DFT results

We ran PBE on Au4MnO4 [I-42m] and found that its net magnetization is 0.08 μ_B/atom.
When BiRuFe2O6 [No. 146] is calculated with PBEsol (remark: not the ground state; doubtful: the run may have ended in a false, metastable or unconverged electronic or spin state), the net magnetization is 0.69 μ_B/atom.
We ran r2SCAN on Mn3PO4F3 [No. 146] and found that its net magnetization is 0.00 μ_B/atom.
We ran PBEsol on PbVO3 [P4mm] (spins ferromagnetic) and found that its net magnetization is 0.20 μ_B/atom.
We ran PBEsol on NiCu [No. 164] and found that its net magnetization is 0.20 μ_B/atom.
We ran optB86b-vdW on CaFe4O8 [No. 166] and found that its net magnetization is 0.46 μ_B/atom.
When CoZn [No. 187] ((0001) plane strained biaxially by +2.25%, remaining dimensions unchanged) is calculated with r2SCAN, the net magnetization is 0.86 μ_B/atom.
We ran PBE+U on Na2Co2O3 [No. 14] and found that its net magnetization is 0.00 μ_B/atom.
When lanthanum vanadite [No. 221] is calculated with HSE06 (remark: doubtful), the net magnetization is 0.40 μ_B/atom.
We ran vdW-DF-cx on CoNiCuSn [No. 11] (uniaxial strain ∥ [001]: -1.5%) and found that its net magnetization is 0.30 μ_B/atom.
We ran r2SCAN on ScAg2NiF7 [No. 74] and found that its net magnetization is 0.00 μ_B/atom.
When Mg2Co3O5 [No. 119] is calculated with vdW-DF-cx, the net magnetization is 0.75 μ_B/atom.
When Pd2Ni3 [C2/m] (spins alternating (010) planes) is calculated with r2SCAN, the net magnetization is 0.00 μ_B/atom.
When Fe2Co5 [No. 139] (-1.5% biaxial strain parallel to (001)) is calculated with LDA (remark: doubtful), the net magnetization is 0.27 μ_B/atom.
When Mn6RuPdN2 [No. 123] is calculated with PBEsol (remark: doubtful), the net magnetization is 1.18 μ_B/atom.
We ran PBE on Ba2CaMnP3 [Cmce] and found that its net magnetization is 0.00 μ_B/atom.
We ran LDA on CrMnSeTe [P3m1] (on the lattice of CrFeSeTe) and found that its net magnetization is 1.52 μ_B/atom.
We ran PBE on SrMnO3 [I4/mcm] and found that its net magnetization is 0.00 μ_B/atom.
We ran r2SCAN on LaFeS3 [No. 221] and found that its net magnetization is 0.65 μ_B/atom.
When Ru3Ir2Co [No. 164] (uniaxial [0001] strain of +1.5%, laterally clamped) is calculated with PBE, the net magnetization is 0.22 μ_B/atom.
We ran PBE on Nb2TiVO8 [No. 8] (uniaxial strain ∥ [001]: +0.75%) and found that its net magnetization is 0.19 μ_B/atom.
When Fe4Ni [No. 69] (-2% biaxial strain parallel to (001)) is calculated with LDA, the net magnetization is 2.00 μ_B/atom. Measurements on unstrained Fe0.8Ni0.2 (alloy) find a saturation moment per atom of 2.22 μB.
When GdPt4In [No. 216] (-0.75% biaxial strain parallel to (001)) is calculated with rSCAN, the net magnetization is 1.18 μ_B/atom.
When Sr3LaFeO6 [No. 167] is calculated with PBE+U, the net magnetization is 0.00 μ_B/atom.
We ran LDA on Ni3SO6 [No. 146] (remark: not the ground state) and found that its net magnetization is 0.60 μ_B/atom.
We ran PBEsol on Fe5Co4Mn [No. 123] and found that its net magnetization is 2.14 μ_B/atom.
When La3TiAl2O9 [No. 123] is calculated with vdW-DF, the net magnetization is 0.05 μ_B/atom.
When LaFeO3 [R-3c] is calculated with HSE06, the net magnetization is 1.00 μ_B/atom. Experiment gives LaFeO3 (orthorhombic perovskite, Pnma) a saturation moment per atom of 0.0088 μB (single crystal, in a saturating field, weak ferromagnetic moment of canted antiferromagnet, bulk).
When Fe3Co2Pt [P4/mmm] (-2.25% biaxial strain in the (001) plane) is calculated with PBE, the net magnetization is 1.90 μ_B/atom.
We ran WC on Cr2NbN3 [Immm] and found that its net magnetization is 0.73 μ_B/atom.
When Cr4AlSnC2 [No. 187] is calculated with PBEsol, the net magnetization is 0.12 μ_B/atom.
We ran PBE on Co3Al [No. 187] and found that its net magnetization is 0.98 μ_B/atom.